Calculated properties

According to r²SCAN, Sc3CO2 [P-3m1, No. 164] has a mean atomic volume of 12 Å^3/atom.